Computed values

DFT-r2SCAN gives the (100) surface of SiGe (space group Fmmm) (13.7 Å film, hydrogen-capped) an ionization energy of 4.52 eV.

PET-MAD-S 1.6 (machine-learned potential) predicts that tetragonal intermetallic TaNb$_2$Mo$_5$ (space group I4/mmm) has a shear modulus (Hill average) of 74.47 GPa, a Young's modulus (Hill average) of 194.1 GPa, an elastic constant C11 of 258.4 GPa, an elastic constant C12 of 137.2 GPa, an elastic constant C13 of 98.14 GPa and an elastic constant C33 of 297.6 GPa.

DFT-PBEsol predicts that a (010) surface slab of intermetallic MgSc$_3$Zn (film thickness ca. 10 Å, Miller indices {001} in the underlying tetragonal lattice, Lu substitution at the outermost Sc positions) has a mean distance to the nearest neighbour of 2.961 Å, a height between the outermost atoms of 7.390 Å and a distance from a replaced site to the nearest atom of the rest of the film of 3.037 Å.

HSE03+SOC predicts that a (110)-oriented tetragonal intermetallic TaNiAl$_2$ surface (space group P4/mmm) (4.0-Å-thick slab) has a computed band gap of 0.00 eV.

DFT-PBEsol predicts that the (110) face of monoclinic RbSb$_2$ (rubidium antimonide) (space group C2/m) (15.9-Å-thick slab) has a mean distance to the nearest neighbour of 3.073 Å, a distance between the film's outermost nuclei of 15.36 Å and a shortest distance between two atoms of 2.696 Å.

rev-vdW-DF2 gives trigonal ZrHf$_2$S$_6$ (zirconium hafnium sulfide) (space group P$\bar{3}$1m) a hole mass (harmonic mean over directions) of 0.705 m_e, a shear modulus (Hill average) of 26.94 GPa, a Young's modulus (Hill average) of 65.44 GPa, an elastic constant C11 of 141.0 GPa, an elastic constant C12 of 26.90 GPa and an elastic constant C13 of 8.52 GPa.

MACE-MPA-0 (machine-learned potential) gives a neutral Li interstitial in Na2Li2ZrO4 (space group C2/m) (27-atom cell, from the pure elements) a defect formation energy of 0.36 eV.

DFT-HSE06 gives the (100) surface of GaAl4PSb4 (space group Imm2) (8.5 Å film) a mean distance to the nearest neighbour of 2.531 Å, a distance between the film's outermost nuclei of 7.111 Å and a shortest distance between two atoms of 2.322 Å.

DFT-r2SCAN predicts that monoclinic Cs2 Ge1 Pb1 Sn1 Te4 (space group Cm) has an energy of mixing from Cs2PbSn2Te4 and Cs2PbGe2Te4 in the C2/m structure of -3.498 meV/atom.

PET-OMat-S (machine-learned potential) gives the Vac$_{\mathrm{Ti}}^{0}$ defect (12-fold site) in hexagonal intermetallic Ti$_6$CuGa$_2$ (space group P$\bar{6}$2m) (27-atom simulation cell, with respect to the elemental phases) a defect formation energy of 1.95 eV.

DFT-PBEsol predicts that a (110)-oriented tetragonal intermetallic Pt$_3$Cu$_2$ surface (space group P4/m) (17.2-Å-thick slab) has a density of states within about 0.2 eV of the Fermi level of 0.968 states/eV per atom.

DFT-PBEsol predicts that the (11-20) surface of Hf10Ga6C (space group P-31m) (7.9 Å film) has a density of states within about 0.2 eV of the Fermi level of 0.908 states/eV per atom.

DFT-r2SCAN gives Ag substituting for Mn (next to 4 Al and 4 Mn) in Mn2CoAl (space group F-43m) (25% Ag) a lattice constant a of 6.019 Å, a mean distance from the doped site to its 8 nearest neighbours of 2.628 Å and a change in volume per atom of 5.813 %.

TASK gives the (100) face of tetragonal In$_4$AlN$_5$ (indium aluminum nitride) (space group I$\bar{4}$m2) (5.1-Å-thick slab) (remark: doubtful: the cells may differ in a second way, such as a distortion that only some of them made, so their differences needn't come from the stated change) an electron affinity of 3.71 eV.

DFT-PBEsol gives a (110)-oriented tetragonal Au1 Ge1 P2 surface (space group I$\bar{4}$2d) (7.8-Å-thick slab) an ionization energy of 5.15 eV.

GAM predicts that the (11-20) surface of SrCoAsO6 (space group P312) (7.3 Å film) has a net moment of 0.22 μB/atom.

DFT-r2SCAN predicts that the Pb$_{\mathrm{Sb}}$ defect in trigonal La$_6$RhSb$_2$ (lanthanum rhodium antimonide) (space group P31m) (1/6 substitution) has a density of states within about 0.4 eV of the Fermi level of 1.124 states/eV per atom.

DFT-PBEsol gives a neutral O vacancy (site 12 of 12) in MoO3 (space group P1) (32-atom cell) (remark: doubtful) a net spin moment of the cell of 0.117 μB and a largest spin moment on one atom of 0.015 μB.

optB88-vdW gives monoclinic Cs$_2$Tl$_3$Cl$_5$ (cesium thallium chloride) (space group C2/m) a hole mass (harmonic mean over directions) of 2.398 m_e.

DFT-HSE06 predicts that a neutral Y vacancy in YZnGa2 (space group P4/mmm) (32-atom cell) has a density of states within about 0.4 eV of the Fermi level of 0.319 states/eV per atom.

WC predicts that tetragonal Ti$_2$PtSi$_2$ (titanium platinum silicide) (space group P4/mbm) (remark: doubtful: it includes the strain energy of another functional's geometry) has an energy of formation of -0.95 eV/atom.

DFT-PBEsol gives a (110)-oriented tetragonal intermetallic HfTiPdCu surface (space group P4mm) (6.8-Å-thick slab) a work function of 4.34 eV.

DFT-PBEsol gives Pt3SO3 (space group R-3c) an energy of formation of -0.40 eV/atom.

DFT-HSE06 gives orthorhombic GdRhSi (gadolinium rhodium silicide) (space group Pnma) a density of states within about 0.4 eV of the Fermi level of 0.354 states/eV per atom, a spin polarisation near the Fermi level of 6.11 % and a largest spin moment on one atom of 7.142 μB.

r²SCAN+rVV10 gives the Hf$_{\mathrm{Nb}}$ defect in monoclinic CrTi$_2$NbN$_4$ (chromium titanium niobium nitride) (space group P2/m) (1/4 substitution) a density of states within about 0.4 eV of the Fermi level of 0.374 states/eV per atom, a spin polarisation near the Fermi level of 1.28 %, a net spin moment of the cell of 9.022 μB and a largest spin moment on one atom of 2.331 μB.

SevenNet-0 (machine-learned potential) gives a (100)-oriented orthorhombic intermetallic VPd$_5$ surface (space group Cmmm) (3.8-Å-thick slab) a surface energy of 1.49 J/m2.

PBEsol+SOC gives CsUHfTe5 (space group Pmma) a net moment of 0.18 μB/atom.

DFT-PBEsol predicts that the Mo$_{\mathrm{Fe}}$ defect in hexagonal intermetallic FePd$_3$ (space group P6$_3$/mmc) (1/6 substitution) has a density of states within about 0.4 eV of the Fermi level of 0.886 states/eV per atom, a spin polarisation near the Fermi level of -36.71 %, a net spin moment of the cell of 20.86 μB and a largest spin moment on one atom of 3.332 μB.

DFT-PBEsol gives a (001)-oriented orthorhombic intermetallic BaPdZn$_2$ surface (space group Cmcm) (11.3-Å-thick slab) a density of states within about 0.2 eV of the Fermi level of 0.498 states/eV per atom.

DFT-HSE06 predicts that a (100) surface slab of intermetallic SrAg$_5$In (ca. 7 Å thick, outermost silver exchanged for lithium) has a work function of 2.83 eV.

DFT-HSE06 predicts that the Vac$_{\mathrm{Si}}^{0}$ defect in tetragonal Al1 Ba1 F1 Si1 (space group P4/nmm) (32-atom simulation cell, with respect to the elemental phases) (remark: doubtful: it includes the strain energy of another functional's geometry) has a defect formation energy of 1.34 eV.

MS-PBEl predicts that the P$_{\mathrm{Sb}}^{0}$ defect in trigonal In3 P1 Sb2 (space group P$\bar{3}$m1) (simulation box of 24 atoms) has a density of states within about 0.4 eV of the Fermi level of 0.450 states/eV per atom.